compound & space group & case & method & result \\
\hline
AlCuLi$_{2}$P$_{2}$ & P$\bar{4}$m2 & (112) facet, sites: 1 & RPA, on RPBE's structures & ΔE$_{ads}$ of CO at the RPA level -0.33 eV \\
InNi$_{4}$Nd & F$\bar{4}$3m & - & DFT-r2SCAN & G 48 GPa; Young's modulus E 130 GPa \\
Sr3La5Mn4Ta4O24 & P1 & (011) surface & DFT-r2SCAN & specific surface energy 1.06 J/m2 \\
Al$_{9}$Ba$_{2}$ & Cmcm & - & revTPSS & net magnetization 0.00 Bohr magnetons per atom \\